At the r2SCAN+rVV10//rev-vdW-DF2 level, CH2CHCC* → CHCHCC* + H* on Al/Co-terminated CoAl(110) (remark: not checked against measurements; the slab's lower magnetic state isn't used) shows a reaction energy (each species adsorbed separately) of -0.43 eV. According to RPBE, W [Im-3m] (in shear on (123) along [11-1], other stresses relaxed) (remark: not checked against measurements) has an engineering shear strain at the peak stress of 21 %. At the harmonic transition-state theory on r2SCAN+rVV10//rev-vdW-DF2 level, the surface reaction (CH3)2NNH2_ads → CH3N(CH2)NH2_ads + H_ads on Ir(111) with 11.6 × 10¹⁴ cm⁻² of preadsorbed F (A = 1.03 nm²) (remark: the same calculation in rev-vdW-DF2 missed its lab check on clean surfaces' barriers; may be too fast, as any rise to the separated fragments isn't counted) shows a log10 of the forward rate constant in s⁻¹ (200 °C) of 10.4, a log10 of the forward rate constant in s⁻¹ (300 °C) of 10.8 and a log10 of the forward rate constant in s⁻¹ (400 °C) of 11.1. According to r2SCAN+rVV10, an O vacancy at the 180° domain wall on (100) in polar orthorhombic (Pca2₁) ZrO2 (tetragonal order retained and polar layers in registry across the DW, defect charge +2, site (0.25, 0.75, 0.25) of the nonpolar reference cell, O site coordination 3, 1 defect/51 Å² of DW, DW propagation by intra-tetrahedral O displacement) (remark: not checked against measurements; depends on the cell's width) has a barrier for the same area of wall without the defect of 0.171 eV. According to r2SCAN with HSE06 band edges + a polaron self-interaction correction, Na on Al's site in InAl7N8 [Cm] (an ordered alloy, on the 2a site with 4 N neighbours at a mean 1.91 Å) (remark: the host's gap may be too narrow) has a transition level above valence band (-1/-2) of 2.02 eV and a transition level below conduction band (-1/-2) of 2.51 eV. According to RPBE on rescaled rev-vdW-DF2 geometries, the B_Ti defect 0.2 Å beneath the Si/Ti-terminated (0001) surface of Ti5Si3 (B does not stay on-site when relaxed) (remark: the same calculation in rev-vdW-DF2 missed its lab check on pure metals) has a substitution energy (B taken from gaseous BH3 minus 3/2 H2, Ti returned to solid Ti) of 0.72 eV and a segregation energy (from the like site 5.1 Å deep, negative if this site is favored) of -1.56 eV. At the rev-vdW-DF2//r2SCAN+rVV10 level, the reaction S(g) → S(surface) on nickel (100) surface, bare before adsorption, with 12.5 × 10¹⁴ S atoms/cm² adsorbed (cell area 0.96 nm²) (remark: r2SCAN+rVV10 missed its lab check; a rebuilt layer, which a real surface needn't reach; its electronic state is in doubt; this coverage is unstable against its neighbours, or a lower structure was missed) shows a mean reaction energy (from zero up to this coverage) of -4.89 eV. At the ωB97X-D3(BJ) level, the reactant complex of the gas-phase ligand exchange ZnCl2 + AlH(CH3)2 → ZnHCl + Al(CH3)2Cl (singlet) shows an entropy at 298 K and 1 bar relative to the separated reactants of -151.9 J/(mol K), a Zn-C distance (additional bond between the two reactants) of 2.07 Å, a Zn-C Mayer bond order (additional bond between the two reactants) of 0.67 and a total Hirshfeld charge on the first reactant's atoms of 0.03 e. According to r2SCAN-D4//ωB97X-D3(BJ), the product complex (PC) for the ligand exchange TiI4(g) + AlCl3(g) → TiClI3(g) + AlCl2I(g) (multiplicity: singlet) (remark: not checked against measurements) has an enthalpy at 298 K relative to the separated reactants of -47.3 kJ/mol. According to transition-state theory on r2SCAN+rVV10 (no better than guessing on published processes), the initial uptake of AsH3 with no inhibitor on Si(110), with one H on each top Si atom versus amorphous SiO2 with 4.1 OH per nm² (precursor at 10 Pa) (remark: this method missed its lab check on sticking probabilities; first steps on ideal surfaces, not a film's selectivity; one patch of a glass that a learned potential made; the limits are for a further step that takes 1 s or no time; the slab has a lower form; this approach missed its lab check on selectivity) has a lower limit of log10 of the uptake rate on H-terminated Si(110) over that on SiO2 (400 °C) of -0.2, a lower limit of log10 of the uptake rate on H-terminated Si(110) over that on SiO2 (500 °C) of -0.2, a lower limit of log10 of the uptake rate on H-terminated Si(110) over that on SiO2 (600 °C) of -0.1, a upper limit of log10 of the uptake rate on H-terminated Si(110) over that on SiO2 (400 °C) of 3.7, a upper limit of log10 of the uptake rate on H-terminated Si(110) over that on SiO2 (500 °C) of 3.2 and a upper limit of log10 of the uptake rate on H-terminated Si(110) over that on SiO2 (600 °C) of 2.9. According to DFT-HSE06, interstitial Ge in beta-Ga2O3 [C2/m] (in the lowest form on its migration path) (remark: a rival form or path lies close; not checked against measurements) has a relaxation volume (charge +2, Fermi level at the valence band top) of 19.6 Å³ and a relaxation volume (charge +2, Fermi level at the conduction band bottom) of 34.4 Å³. According to HSE06 on r2SCAN+rVV10 geometries, ZrO2 (polar orthorhombic, No. 29) doped with Sc and Ta on 6.25% and 6.25% of the cation sites respectively (0 GPa, one Zr28Sc2Ta2O64 quasirandom supercell, lowest of the unconstrained ferroelectric switching paths found, 32 formula units) has a calculated band gap (at the transition state) of 5.50 eV.